formula  space group  case  method  remark  result
diamond cubic Si  Fd-3m  Au on Si's site next to interstitial O, charge 0, spin 1/2, about Cs symmetry, nucleus: Au with 4 Si at 2.37 to 2.43 Å, part of the defect, 2.42 Å from the atom with the most spin  PBEsol on HSE06 geometries  -  net spin on the atom (in its Voronoi cell) 0.141 electrons
zincblende Si0.5Ge0.5  -  C in an interstitial position (C_i), an ordered alloy, charge +1, spin 1/2, about C2v symmetry, nucleus: Si with 4 Ge at 2.33 to 2.41 Å, 3.49 Å from the atom with the most spin, mean of 2 alike  hybrid DFT (HSE06)  sensitive to the k-mesh  net spin on the atom (in its Voronoi cell) 0.033 electrons; net s spin on the atom (in its PAW sphere) 0.004 electrons; net p spin on the atom (in its PAW sphere) 0.014 electrons
β-Si3N4  -  C-O pair (C_Si–O_N), charge 0, spin 1/2, on the N site with 3 Si at a mean 1.73 Å, about Cs symmetry, nucleus: Si with 4 N at 1.73 to 1.74 Å, 4.68 Å from the atom with the most spin, mean of 2 alike  PBEsol on HSE06 geometries  -  net spin on the atom (in its Voronoi cell) 0.003 electrons
m-HfO2  -  Ta in an interstitial position (Ta_i), charge +2, spin 1/2, about C1 symmetry, nucleus: Hf with 7 O at 2.05 to 2.25 Å, 3.83 Å from the atom with the most spin  r2SCAN on HSE06 geometries  -  net spin on the atom (in its Voronoi cell) 0.003 electrons